Calculated properties

Calculations on Be19CrO20 (P42/mmc) with r2SCAN+U yield a net spin moment of 0.00 μB/atom.
With DFT (PBEsol), we obtain for LiTi4N4 (#139) a net spin moment of 0.00 μB/atom.
Calculations on BeSiN2 (#112) with r2SCAN+rVV10 yield a net spin moment of 0.00 μB/atom.
Calculations on (SF3)(BF4) (I-42m) with HSE06+D3 yield a net spin moment of 0.00 μB/atom.
With rev-vdW-DF2, we obtain for TaTe5 (Cmcm) a net spin moment of 0.00 μB/atom.
Calculations on Sn2O3 (#148) with HSEsol yield a net spin moment of 0.00 μB/atom.
Calculations on Si14CP12H4 (#8) with r2SCAN meta-GGA yield a net spin moment of 0.00 μB/atom.
With r2SCAN+U, we obtain for SrAc2MoO6 (#14) a net spin moment of 0.00 μB/atom.
With r2SCAN meta-GGA, we obtain for Ag3Au2In (#164) a net spin moment of 0.00 μB/atom.
Calculations on chalcopyrite CuAlTe2 with r2SCAN+rVV10 yield a net spin moment of 0.00 μB/atom.
Calculations on Y4GaN3 (#194) with r2SCAN meta-GGA yield a net spin moment of 0.00 μB/atom.
With r2SCAN+U+rVV10, we obtain for LiCaMgFeO4 (#11) a net spin moment of 0.00 μB/atom.
Calculations on TlCuO (#76) with HSE06 hybrid DFT yield a net spin moment of 0.00 μB/atom.
With r2SCAN meta-GGA, we obtain for Zr2AlN MAX phase a net spin moment of 0.00 μB/atom.
Calculations on Cs3BaBi4O12 (#229) with r2SCAN+rVV10 yield a net spin moment of 0.00 μB/atom.
Calculations on AgPa3N4SeS (R3m) with HSE06 hybrid DFT yield a net spin moment of 0.00 μB/atom.